Crystal	Space group	Case	Functional	Remark	Result
tetragonal KLiS	P4/nmm	-	hybrid DFT (HSE06)	-	calculated band gap 4.26 eV
hexagonal Ba₃Sb₂P	P-62m	-	hybrid DFT (HSE06)	-	mean atomic volume 39.6 Å3/atom
tetragonal Fe₅Ga₃Ge₂	P4/mmm	double counting: fixed, bands: r2scan, kelvin: 600, wavelength: 5000	r2SCAN+DMFT at 600 K with a fixed double counting, paramagnetic, from the conductivity under 0.5 eV	-	plasma energy ħω_p from σ_1(ω) below 0.5 eV in dynamical mean-field theory 4.01 eV
MgCdSe2	P-4m2	(113) surface	r2SCAN+rVV10	-	specific surface energy 0.68 J m-2
BaSrMn2O6	P63/mmc	-	r2SCAN+U	-	net magnetic moment μ 0.00 μ_B/atom
tetragonal YRu₂Si₂	I4/mmm	(001) face	DFT (r2SCAN)	-	WF 2.39 eV
rhombohedral ordered Hf₀.₇₅Ti₀.₂₅N	R-3m	-	r2SCAN+DMFT at 600 K with no U on the anions, paramagnetic, from the conductivity under 0.5 eV	-	plasma energy ħω_p from σ_1(ω) below 0.5 eV in dynamical mean-field theory 8.00 eV
triclinic CuMn₂(PO₄)₂	P-1	temperature: 300	Boltzmann equation in PET-OMat, on a structure that the potential relaxed and DFT didn't	without scattering by spins	lattice thermal conductivity along the b axis at 300 K from the Boltzmann transport equation with a machine-learning potential 6.32 W m⁻¹ K⁻¹; lattice thermal conductivity κ_L in the c direction at 300 K from the phonon BTE with a machine learning interatomic potential 4.94 W m⁻¹ K⁻¹